- amorphous InGaZnO4, O atom (bonded to 2 In, 1 Ga and 1 Zn at 1.87 to 2.35 Å), defect-free, quenched sample 7: r2SCAN (remark: such values missed their lab check; a learned potential made the glass) quadrupole coupling C_Q of ¹⁷O -2.38 MHz, field-gradient asymmetry η 0.81